Calculated properties

crystal	symmetry	theory	threshold energy for direct absorption of 1 per micrometer [eV]	calculated optical absorption onset relative to E_g [eV]	threshold energy for direct absorption of 10 per micrometer [eV]	589 nm absorption coefficient due to k-conserving transitions [per μm]	ideal solar cell efficiency for a 0.5 μm thick absorber with direct absorption only [%]
PuK₂CsF₆	R3, No. 146	r2SCAN shifted to the HSE06 gap	5.67	2.14	6.40	0.00	0.1
Mn₃Li₂I₈	R3̄m, No. 166	r2SCAN+U+rVV10 shifted to the HSE06 gap	3.89	0.40	4.41	0.00	0.2